Relaxed structures from a DFT study of the C vacancy at the Si core of the 30° Shockley partial in SiC (F-43m)

They can include metastable forms and reference structures, such as a clean host or a free molecule. Learned potentials proposed many of the starting structures, and made any amorphous part.

The defect in the dipole's cell (C287Si288), relaxed in r2SCAN:
575
Lattice="16.4965 -15.1155 0.7512 15.6266 15.1155 -0.6638 0 0 12.3218" pbc="T T T"
C 9.606 7.235 -0.286
Si 20.342 5.35 -0.156
C 20.322 7.228 -0.168
Si 11.399 7.868 -0.214
Si 22.092 7.864 -0.221
C 11.412 9.776 -0.211
C 16.858 2.196 -0.052
Si 13.274 2.824 -0.094
Si 18.621 2.831 -0.071
C 13.224 4.71 -0.15
C 18.575 4.714 -0.119
Si 15.005 5.337 -0.126
C 14.987 7.223 -0.143
Si 16.767 7.85 -0.134
C 16.77 9.737 -0.115
Si 13.211 10.387 -0.138
Si 18.547 10.363 -0.128
C 18.565 12.248 -0.08
C 13.248 12.285 -0.079
Si 11.669 0.3 0.04
Si 16.944 0.311 0.034
Si 15.049 12.904 -0.042
C 9.974 -0.362 0.114
Si 9.989 -2.251 0.229
Si 20.65 -2.185 0.176
C 22.524 -5.33 0.31
C 24.326 -2.753 0.325
Si 8.253 -4.812 0.369
Si 24.317 -4.676 0.375
C 8.273 -2.992 0.36
C 6.463 -5.388 0.455
Si 4.702 -2.233 0.544
Si 26.14 -2.143 0.617
C 4.727 -0.336 0.654
Si 3.037 0.319 0.736
C 31.631 -0.314 0.815
Si 29.862 0.334 0.863
C 3.23 2.21 0.911
C 26.272 -0.269 1.017
Si 5.053 2.82 0.971
C 5.095 4.713 1.054
Si 26.51 2.935 1.185
C 26.537 4.795 1.198
Si 6.901 5.319 1.184
Si 8.707 7.874 1.229
C 7.364 -0.5 1.258
C 8.783 2.146 1.314
C 24.743 2.364 1.289
C 10.524 4.702 1.32
Si 22.993 5.399 1.308
C 12.301 7.231 1.342
C 22.982 7.264 1.307
Si 10.565 2.809 1.38
Si 21.272 2.85 1.423
C 15.906 4.709 1.424
C 21.236 4.733 1.38
Si 12.313 5.336 1.369
Si 17.68 5.339 1.419
C 17.659 7.223 1.404
Si 14.09 7.856 1.388
Si 19.433 7.852 1.381
C 14.1 9.749 1.404
C 19.43 9.732 1.395
Si 15.888 10.373 1.43
C 23.084 -0.307 1.527
C 14.184 2.193 1.471
C 19.519 2.206 1.477
Si 15.955 2.824 1.475
C 15.924 12.264 1.486
Si 17.712 12.896 1.484
C 12.529 -0.325 1.619
C 17.855 -0.318 1.588
Si 8.999 0.27 1.569
Si 14.286 0.309 1.583
Si 19.611 0.321 1.563
Si 24.709 0.546 1.641
C 14.386 -12.894 1.699
Si 16.175 -12.271 1.671
C 16.227 -10.38 1.733
Si 18.014 -9.755 1.742
Si 16.225 -4.717 1.737
C 16.18 -2.832 1.687
Si 12.613 -2.209 1.706
Si 17.951 -2.203 1.683
Si 12.688 -9.726 1.791
C 18.032 -7.863 1.764
C 12.692 -7.848 1.804
Si 14.467 -7.227 1.768
Si 19.82 -7.238 1.797
C 14.45 -5.344 1.753
C 19.814 -5.346 1.777
Si 10.889 -4.731 1.819
Si 21.601 -4.712 1.823
C 10.857 -2.85 1.781
C 21.562 -2.823 1.762
Si 7.357 -2.302 1.84
Si 23.338 -2.158 1.783
C 23.414 -7.886 1.911
Si 9.135 -7.241 1.907
C 9.125 -5.374 1.914
C 25.219 -5.329 1.949
Si 5.575 -4.762 2.009
C 5.587 -2.89 2.034
Si 27.022 -4.719 2.081
C 27.061 -2.825 2.144
Si 5.79 0.274 2.11
Si 28.875 -2.209 2.234
C 2.169 -0.324 2.263
Si 0.416 0.317 2.309
C 29.013 -0.315 2.401
Si 27.286 0.334 2.524
C 5.983 2.153 2.502
C 27.37 2.235 2.676
Si 7.813 2.743 2.776
C 7.81 4.662 2.761
C 23.875 4.808 2.839
Si 9.604 5.318 2.833
Si 25.657 5.399 2.758
C 9.607 7.225 2.795
Si 23.887 2.955 2.859
C 13.22 4.704 2.927
Si 20.344 5.351 2.926
C 14.987 7.223 2.932
C 20.324 7.232 2.913
Si 11.403 7.85 2.87
Si 16.768 7.852 2.944
Si 22.094 7.871 2.863
C 11.42 9.745 2.878
Si 13.215 10.37 2.948
Si 18.556 10.368 2.95
C 11.483 2.182 2.963
C 16.861 2.197 3.029
C 22.164 2.227 2.966
Si 13.268 2.817 2.987
Si 18.624 2.831 3.011
C 18.576 4.715 2.962
Si 15.003 5.334 2.952
C 16.775 9.741 2.961
C 13.258 12.261 3.014
C 18.596 12.26 2.996
Si 15.054 12.896 3.044
C 15.2 -0.321 3.13
C 20.491 -0.311 3.136
Si 11.587 0.301 3.132
Si 16.955 0.311 3.116
Si 22.226 0.333 3.075
C 17.049 -12.904 3.199
Si 18.848 -12.276 3.209
C 13.516 -2.839 3.246
C 18.859 -2.833 3.248
Si 15.278 -2.205 3.216
C 9.791 -0.343 3.215
Si 13.52 -12.259 3.264
C 13.564 -10.371 3.313
C 18.901 -10.385 3.282
Si 20.698 -9.764 3.335
Si 15.344 -9.747 3.284
C 15.355 -7.859 3.304
Si 17.136 -7.234 3.301
C 11.788 -5.354 3.345
C 17.123 -5.346 3.287
Si 13.555 -4.721 3.295
Si 18.904 -4.72 3.301
Si 9.945 -2.219 3.314
Si 20.633 -2.196 3.265
C 10.03 -7.856 3.425
C 20.72 -7.867 3.351
Si 11.803 -7.23 3.358
Si 22.515 -7.241 3.424
C 22.522 -5.332 3.39
C 24.331 -2.75 3.399
C 6.455 -5.371 3.538
Si 8.218 -4.734 3.458
Si 24.318 -4.68 3.454
C 8.179 -2.816 3.453
Si 4.763 -2.242 3.619
Si 26.179 -2.186 3.696
C 4.937 -0.348 3.709
Si 3.133 0.303 3.798
C 31.647 -0.324 3.916
Si 29.902 0.317 3.973
Si 24.774 0.531 3.994
C 3.252 2.197 3.984
Si 5.066 2.808 4.044
C 26.416 -0.322 4.052
C 5.099 4.706 4.128
Si 26.536 2.903 4.256
C 26.55 4.771 4.272
Si 6.902 5.315 4.261
Si 8.706 7.866 4.308
C 8.748 2.125 4.413
C 24.781 2.345 4.378
C 10.516 4.688 4.403
Si 12.311 5.321 4.45
Si 22.994 5.39 4.397
C 12.304 7.209 4.421
C 22.983 7.258 4.389
C 14.185 2.194 4.549
Si 10.55 2.793 4.467
Si 21.273 2.848 4.508
C 15.904 4.71 4.503
C 21.235 4.731 4.461
Si 17.678 5.339 4.499
C 17.656 7.223 4.484
Si 14.092 7.843 4.468
Si 19.43 7.851 4.462
C 14.109 9.732 4.483
C 19.425 9.73 4.479
Si 15.893 10.366 4.51
C 23.204 -0.275 4.632
Si 14.289 0.308 4.646
C 19.519 2.204 4.561
Si 15.956 2.824 4.554
C 15.937 12.257 4.562
Si 17.721 12.895 4.557
C 12.536 -0.328 4.667
C 17.851 -0.318 4.679
Si 19.606 0.319 4.661
C 14.388 -12.903 4.78
Si 16.172 -12.271 4.754
C 16.225 -10.381 4.814
Si 18.012 -9.753 4.823
C 18.031 -7.862 4.845
C 14.449 -5.346 4.837
Si 16.223 -4.719 4.82
C 10.857 -2.857 4.837
C 16.177 -2.834 4.772
C 21.576 -2.813 4.84
Si 12.613 -2.213 4.774
Si 17.947 -2.204 4.768
Si 8.926 0.261 4.821
Si 12.693 -9.734 4.873
C 12.692 -7.854 4.887
Si 14.466 -7.23 4.851
Si 19.82 -7.237 4.878
C 19.816 -5.343 4.858
Si 10.89 -4.737 4.887
Si 21.605 -4.708 4.903
Si 23.366 -2.148 4.869
C 23.414 -7.891 4.99
Si 9.136 -7.248 4.973
C 9.126 -5.381 4.962
C 25.218 -5.339 5.028
Si 5.57 -4.766 5.102
C 5.573 -2.898 5.147
Si 7.333 -2.295 5.102
Si 27.028 -4.746 5.163
C 27.068 -2.857 5.225
Si 28.88 -2.222 5.319
C 2.195 -0.324 5.314
Si 0.442 0.313 5.373
Si 5.712 0.29 5.364
C 29.006 -0.329 5.498
Si 27.256 0.32 5.602
C 5.95 2.177 5.6
C 7.335 -0.488 5.68
C 27.375 2.214 5.761
C 7.803 4.668 5.843
Si 25.66 5.375 5.838
Si 7.793 2.757 5.868
Si 23.904 2.895 5.937
C 23.885 4.77 5.917
Si 9.602 5.316 5.914
C 9.606 7.22 5.875
Si 11.408 7.832 5.947
Si 22.09 7.863 5.941
C 11.435 9.711 5.947
C 11.499 2.183 6.042
C 22.168 2.228 6.045
C 13.222 4.707 6.012
C 18.573 4.714 6.042
Si 15.003 5.335 6.035
Si 20.34 5.349 6.005
C 14.985 7.221 6.018
C 20.32 7.228 5.993
Si 16.765 7.85 6.027
C 16.769 9.736 6.046
Si 13.224 10.352 6.023
Si 18.545 10.363 6.033
C 16.858 2.196 6.111
Si 13.273 2.823 6.067
Si 18.621 2.83 6.092
C 13.286 12.239 6.08
C 18.564 12.248 6.083
Si 15.072 12.891 6.12
C 15.183 -0.32 6.214
C 20.535 -0.305 6.209
Si 11.668 0.299 6.201
Si 16.947 0.311 6.2
Si 22.294 0.351 6.154
C 17.053 -12.907 6.276
Si 13.522 -12.274 6.35
Si 18.851 -12.278 6.286
C 13.505 -2.836 6.328
C 18.866 -2.83 6.328
Si 15.271 -2.205 6.298
Si 20.644 -2.19 6.342
C 9.973 -0.363 6.275
C 13.565 -10.383 6.395
C 18.901 -10.387 6.358
Si 15.343 -9.753 6.366
Si 20.699 -9.77 6.412
C 15.355 -7.864 6.385
C 20.719 -7.872 6.43
Si 11.799 -7.235 6.439
Si 17.136 -7.235 6.382
C 11.778 -5.353 6.427
C 17.125 -5.347 6.367
Si 13.549 -4.721 6.377
Si 18.907 -4.718 6.382
Si 9.988 -2.252 6.39
C 10.025 -7.861 6.506
Si 22.513 -7.246 6.503
C 22.518 -5.339 6.469
Si 8.251 -4.812 6.531
Si 24.312 -4.693 6.532
C 8.271 -2.992 6.522
C 24.317 -2.775 6.476
C 6.46 -5.388 6.616
Si 4.701 -2.233 6.706
Si 26.153 -2.22 6.744
C 4.728 -0.337 6.817
Si 3.038 0.317 6.901
C 31.677 -0.328 6.992
Si 29.916 0.301 7.042
C 26.3 -0.344 7.066
C 3.229 2.209 7.073
Si 5.052 2.819 7.133
C 5.093 4.712 7.216
Si 6.9 5.316 7.345
C 7.364 -0.5 7.419
Si 26.528 2.844 7.35
C 26.55 4.734 7.359
Si 8.706 7.864 7.388
C 8.783 2.144 7.475
C 24.758 2.312 7.468
Si 10.564 2.807 7.542
C 10.523 4.699 7.483
C 21.236 4.731 7.539
Si 12.313 5.33 7.535
Si 22.994 5.392 7.464
C 12.303 7.22 7.512
C 22.982 7.259 7.464
Si 19.431 7.852 7.542
C 14.182 2.194 7.633
C 19.522 2.205 7.639
Si 15.954 2.824 7.636
Si 21.275 2.849 7.585
C 15.904 4.71 7.586
Si 17.677 5.34 7.58
C 17.656 7.223 7.565
Si 14.091 7.847 7.555
C 14.104 9.737 7.575
C 19.428 9.732 7.557
Si 15.889 10.367 7.597
C 23.157 -0.288 7.728
Si 8.998 0.269 7.73
Si 14.284 0.309 7.745
Si 19.625 0.321 7.733
C 15.928 12.257 7.657
Si 17.714 12.893 7.651
Si 16.173 -12.279 7.837
C 16.181 -2.834 7.85
Si 17.953 -2.203 7.847
C 12.528 -0.325 7.78
C 17.864 -0.317 7.755
Si 24.819 0.501 7.838
C 14.388 -12.918 7.865
C 16.225 -10.388 7.895
Si 18.012 -9.757 7.904
C 18.031 -7.865 7.925
Si 14.464 -7.236 7.93
C 14.448 -5.35 7.915
C 19.816 -5.345 7.938
Si 16.223 -4.72 7.899
C 10.856 -2.852 7.942
C 21.573 -2.818 7.92
Si 12.612 -2.21 7.867
Si 23.357 -2.156 7.947
Si 12.688 -9.751 7.953
C 12.69 -7.865 7.965
Si 19.82 -7.238 7.958
Si 10.888 -4.734 7.979
Si 21.605 -4.709 7.982
Si 7.356 -2.301 8.002
C 23.413 -7.89 8.072
Si 9.135 -7.245 8.066
C 9.124 -5.377 8.073
C 25.222 -5.344 8.103
Si 5.573 -4.761 8.17
Si 27.038 -4.775 8.218
C 5.586 -2.89 8.196
C 27.107 -2.926 8.229
Si 5.791 0.274 8.273
Si 28.908 -2.257 8.371
C 2.176 -0.327 8.435
C 29.028 -0.366 8.545
Si 0.423 0.311 8.483
Si 27.22 0.07 8.694
C 5.984 2.154 8.663
C 27.344 2.111 8.882
Si 7.813 2.744 8.938
C 7.81 4.663 8.922
Si 25.661 5.388 8.906
Si 23.885 2.955 9.018
C 23.877 4.806 8.99
Si 9.605 5.319 8.995
C 9.606 7.227 8.958
Si 11.402 7.853 9.039
Si 22.093 7.871 9.019
C 11.417 9.749 9.047
C 11.483 2.183 9.125
C 22.166 2.234 9.128
C 13.219 4.705 9.094
C 18.575 4.716 9.121
Si 15.003 5.334 9.117
Si 20.343 5.352 9.084
C 14.987 7.222 9.1
C 20.323 7.233 9.072
Si 16.768 7.851 9.108
C 16.775 9.74 9.128
Si 13.213 10.367 9.117
Si 18.556 10.368 9.114
C 16.86 2.197 9.189
Si 13.267 2.818 9.15
Si 18.623 2.832 9.17
C 13.25 12.257 9.185
C 18.596 12.259 9.162
Si 15.045 12.895 9.21
C 15.199 -0.32 9.29
C 20.528 -0.305 9.305
Si 11.586 0.302 9.293
Si 16.955 0.312 9.276
Si 22.276 0.35 9.259
C 17.05 -12.908 9.365
Si 13.501 -12.312 9.436
Si 18.848 -12.277 9.373
C 18.901 -10.384 9.444
Si 15.337 -9.762 9.446
C 17.125 -5.347 9.448
C 13.515 -2.84 9.406
C 18.869 -2.829 9.41
Si 15.278 -2.205 9.377
Si 20.65 -2.191 9.427
C 9.79 -0.342 9.376
C 13.552 -10.402 9.476
Si 20.699 -9.762 9.497
C 15.351 -7.869 9.465
C 20.723 -7.863 9.512
Si 11.803 -7.234 9.515
Si 17.135 -7.237 9.462
C 11.788 -5.356 9.504
C 22.533 -5.32 9.548
Si 13.555 -4.722 9.455
Si 18.909 -4.717 9.462
C 24.362 -2.722 9.535
Si 9.944 -2.218 9.475
C 10.032 -7.863 9.577
Si 22.52 -7.235 9.584
Si 8.217 -4.733 9.616
Si 24.336 -4.666 9.605
C 8.178 -2.815 9.613
C 6.454 -5.37 9.696
Si 26.267 -2.145 9.687
Si 4.763 -2.242 9.782
C 4.939 -0.348 9.873
Si 3.135 0.303 9.964
C 31.621 -0.324 10.086
Si 29.859 0.314 10.126
C 3.254 2.198 10.147
Si 5.068 2.81 10.206
Si 24.984 0.559 10.349
C 5.101 4.71 10.288
Si 26.524 2.925 10.417
C 26.551 4.789 10.424
Si 6.904 5.32 10.421
C 24.76 2.392 10.538
Si 22.992 5.398 10.549
C 22.982 7.263 10.543
Si 8.708 7.88 10.468
C 8.749 2.127 10.575
Si 10.551 2.796 10.629
C 10.517 4.693 10.566
C 21.234 4.735 10.619
Si 12.31 5.33 10.616
C 12.301 7.223 10.591
C 17.658 7.222 10.646
Si 14.091 7.85 10.635
Si 19.431 7.85 10.623
C 19.427 9.729 10.641
C 14.185 2.194 10.71
C 19.516 2.207 10.718
Si 15.956 2.824 10.715
Si 21.269 2.853 10.666
C 15.905 4.709 10.666
Si 17.679 5.339 10.66
C 14.104 9.74 10.654
Si 15.89 10.369 10.675
C 15.928 12.26 10.729
Si 17.714 12.896 10.721
C 12.535 -0.327 10.827
C 17.85 -0.317 10.833
C 23.279 -0.249 10.811
Si 14.288 0.308 10.806
Si 19.605 0.322 10.815
Si 16.169 -12.273 10.917
C 16.18 -2.832 10.931
Si 12.613 -2.212 10.934
Si 17.951 -2.201 10.927
C 14.383 -12.908 10.951
C 16.224 -10.382 10.976
Si 18.012 -9.751 10.984
Si 12.693 -9.729 11.03
C 18.033 -7.86 11.005
C 12.694 -7.85 11.045
Si 14.467 -7.228 11.01
Si 19.824 -7.232 11.039
C 14.45 -5.344 10.997
C 19.824 -5.337 11.018
Si 10.89 -4.735 11.046
Si 16.225 -4.718 10.98
C 10.857 -2.856 10.997
C 21.603 -2.798 10.997
Si 23.408 -2.126 11.027
Si 8.927 0.262 10.983
Si 9.136 -7.245 11.125
C 9.126 -5.379 11.118
Si 21.617 -4.696 11.062
C 23.417 -7.882 11.15
C 25.217 -5.317 11.186
Si 5.572 -4.766 11.262
Si 27.007 -4.686 11.307
C 5.574 -2.899 11.309
Si 7.335 -2.295 11.263
C 27.032 -2.75 11.359
Si 28.838 -2.177 11.468
C 2.184 -0.323 11.476
Si 0.427 0.317 11.532
Si 5.715 0.291 11.525
C 28.853 -0.277 11.615
C 7.337 -0.488 11.841
Si 27.054 0.472 11.804
C 5.952 2.179 11.761
C 27.359 2.313 11.955
Si 7.795 2.76 12.028
C 7.806 4.674 12.003
Si 25.653 5.401 11.991
Si 23.885 2.932 12.088
C 23.876 4.799 12.075
Si 9.603 5.325 12.075
C 11.5 2.185 12.203
C 22.159 2.234 12.202
Si 22.278 0.352 12.296
C 17.054 -12.905 12.436
Si 18.852 -12.276 12.446
C 15.182 -0.32 12.372
C 20.52 -0.301 12.355
Si 13.517 -12.247 12.513
C 18.903 -10.384 12.518
Si 15.345 -9.743 12.527
C 15.358 -7.856 12.546
Si 17.139 -7.231 12.543
C 17.128 -5.343 12.527
Si 13.551 -4.718 12.536
Si 18.911 -4.715 12.541
C 13.505 -2.834 12.487
C 18.871 -2.827 12.486
Si 15.271 -2.204 12.457
C 13.567 -10.362 12.555
Si 20.701 -9.767 12.573
C 20.722 -7.868 12.591
Si 11.799 -7.226 12.597
C 11.779 -5.346 12.586
C 10.023 -7.843 12.66
Si 22.517 -7.239 12.665
